{"formula": "YTe₂Se", "sg": "Cmcm", "xc": "r2SCAN+rVV10", "yttrium 4d density of states at the Fermi energy per eV per yttrium atom": 0.028, "tellurium 5s density of states at the Fermi energy per eV per tellurium atom": 0.026, "tellurium 5p density of states at the Fermi energy per eV per tellurium atom": 0.24, "selenium 4p density of states at the Fermi energy per eV per selenium atom": 0.023}
{"formula": "La₃CuAl", "sg": "C2/m", "xc": "r2SCAN", "lanthanum 5d density of states at the Fermi energy per eV per lanthanum atom": 0.94, "lanthanum 4f density of states at the Fermi energy per eV per lanthanum atom": 0.11, "copper 3d density of states at the Fermi energy per eV per copper atom": 0.073, "aluminum 3p density of states at the Fermi energy per eV per aluminum atom": 0.38}
{"formula": "LaPt2Zn3", "sg": "C2/m", "xc": "r2SCAN", "lanthanum 5d density of states at the Fermi energy per eV per lanthanum atom": 0.63, "lanthanum 4f density of states at the Fermi energy per eV per lanthanum atom": 0.093, "platinum 5d density of states at the Fermi energy per eV per platinum atom": 0.19, "zinc 3d density of states at the Fermi energy per eV per zinc atom": 0.007}
{"formula": "NbPdGa₂", "sg": "P4/mmm", "xc": "r2SCAN", "niobium 4d density of states at the Fermi energy per eV per niobium atom": 0.90, "palladium 4d density of states at the Fermi energy per eV per palladium atom": 0.21, "gallium 4s density of states at the Fermi energy per eV per gallium atom": 0.043, "gallium 4p density of states at the Fermi energy per eV per gallium atom": 0.20}
{"formula": "francium phosphide", "sg": "P6₃/mmc", "xc": "r2SCAN+rVV10", "phosphorus 3p density of states at the Fermi energy per eV per phosphorus atom": 0.49}
{"formula": "LaCe₂Ge", "sg": "P2₁/m", "xc": "r2SCAN", "lanthanum 5d density of states at the Fermi energy per eV per lanthanum atom": 0.50, "lanthanum 4f density of states at the Fermi energy per eV per lanthanum atom": 0.060, "cerium 5d density of states at the Fermi energy per eV per cerium atom": 0.45, "cerium 4f density of states at the Fermi energy per eV per cerium atom": 1.43, "germanium 4s density of states at the Fermi energy per eV per germanium atom": 0.013, "germanium 4p density of states at the Fermi energy per eV per germanium atom": 0.24}
{"formula": "MoGa", "sg": "P4/nmm", "xc": "r2SCAN", "molybdenum 4d density of states at the Fermi energy per eV per molybdenum atom": 0.70, "gallium 4s density of states at the Fermi energy per eV per gallium atom": 0.061, "gallium 4p density of states at the Fermi energy per eV per gallium atom": 0.18}
{"formula": "LaRh₂IrB", "sg": "P4/mmm", "xc": "r2SCAN", "lanthanum 5d density of states at the Fermi energy per eV per lanthanum atom": 0.085, "lanthanum 4f density of states at the Fermi energy per eV per lanthanum atom": 0.010, "rhodium 4d density of states at the Fermi energy per eV per rhodium atom": 0.99, "iridium 5d density of states at the Fermi energy per eV per iridium atom": 0.81, "boron 2p density of states at the Fermi energy per eV per boron atom": 0.048}